{"formula": "intermetallic IrRh₂Zn", "sg": "I-4m2, No. 119", "xc": "r2SCAN", "average DOS within approximately ±0.4 eV of the Fermi level [states/eV per atom]": 0.739}
{"formula": "Nb3V5", "sg": "Cmmm", "case": "(010) surface, 11.1 Å film", "xc": "r2SCAN", "average DOS within approximately ±0.2 eV of the Fermi level [states/eV per atom]": 1.430}